crystal	symmetry	system	functional	work function [eV]
Ti2TcFe	P4/mmm	(212) surface	r2SCAN	3.79
Dy2NiSn6	Cmmm	(151) surface, no spin	r2SCAN	4.17
CGeMo$_{2}$	P6$_{3}$/mmc	(10-12) slab	r2SCAN	4.07
platinum antimonide (Pt$_{2}$Sb$_{3}$)	R-3	(10-10) slab	r2SCAN	4.67
scandium niobium aluminum boride (ScNb$_{2}$AlB$_{4}$)	P6$_{3}$/mmc	(10-16) slab	r2SCAN	4.10
AsPRuSi	Pmc2$_{1}$	(1 2 0) slab	PBEsol	4.87
SmNiSn intermetallic	Pnma	(2 0 1) slab, no spin	r2SCAN	3.39
α-NbO$_{2}$	-	(1 0 0) slab	r2SCAN	3.89
MnFeCo2	P4/mmm	(111) surface	r2SCAN	4.72
La$_{4}$N$_{4}$OY	I4/m	(0 0 1) slab	r2SCAN+rVV10	1.93
Fe$_{2}$Pt$_{3}$Al intermetallic	C2/m	(1 1 -2) slab	r2SCAN	4.83
Ti3Re2AlB4	P63/mmc	(10-14) surface	r2SCAN	4.22